First-principles data

Mg3GaAlN4 [Cc], neutral Ga-on-Al antisite, 36-atom cell, from the pure elements by LDA (remark: doubtful: it includes the strain energy of another functional's geometry) => formation energy 2.01 eV
Ba2CdTeO6 [R-3], neutral Cd-on-Ba antisite, 30-atom cell, from the pure elements by r²SCAN => formation energy 5.20 eV
In<sub>4</sub>AlP<sub>4</sub>Sb [Cm], neutral point defect Al<sub>i</sub>, pure-element reservoirs, 30-atom supercell by r2SCAN+D3(BJ) (remark: doubtful: it includes the strain energy of another functional's geometry) => formation energy 2.59 eV
ordered In<sub>0.625</sub>Al<sub>0.375</sub>Sb [Cm], neutral point defect V<sub>Sb</sub> (site 6 of 8), pure-element reservoirs, 48-atom supercell by r2SCAN+rVV10 (remark: doubtful: it includes the strain energy of another functional's geometry) => formation energy 2.52 eV
Ta2Mo2Se5Te3 [P3m1], neutral Se vacancy (site 2 of 5), 36-atom cell, from the pure elements by GGA-PBEsol (remark: doubtful: it includes the strain energy of another functional's geometry) => formation energy 3.36 eV
MgSiO<sub>3</sub> (magnesium metasilicate) [Imm2], neutral point defect V<sub>O</sub> (site 4 of 4), pure-element reservoirs, 30-atom supercell by LDA (remark: doubtful: it includes the strain energy of another functional's geometry) => formation energy 6.88 eV
In<sub>7</sub>NP<sub>6</sub> [Imm2], neutral point defect V<sub>In</sub> (site 3 of 4), pure-element reservoirs, 28-atom supercell by PBEsol+D3(BJ) (remark: doubtful: it includes the strain energy of another functional's geometry) => formation energy 4.78 eV
RuCoAl<sub>2</sub> [Pmm2], neutral point defect Ru<sub>Co</sub> (next to 8 Al, 4 Co and 2 Ru), pure-element reservoirs, 24-atom supercell by HSE (remark: doubtful: it includes the strain energy of another functional's geometry) => formation energy -0.78 eV
Fe<sub>2</sub>AlSi [Pm-3m], neutral point defect V<sub>Si</sub> (site 2 of 2), pure-element reservoirs, 32-atom supercell by GGA-PBEsol => formation energy 4.24 eV
AgCuNiSn [R-3m], neutral point defect V<sub>Ni</sub>, pure-element reservoirs, 32-atom supercell by r2SCAN+rVV10 => formation energy -0.02 eV
Sr<sub>5</sub>Ga<sub>2</sub>Sn [Fmmm], neutral point defect V<sub>Sr</sub> (8-fold site), pure-element reservoirs, 32-atom supercell by HSE (remark: doubtful: it includes the strain energy of another functional's geometry) => formation energy 1.53 eV
Fe3Ga [Pm-3n], neutral Fe-on-Ga antisite, 32-atom cell, Ga-rich by PET-OMat-S (machine-learned potential) => formation energy 0.74 eV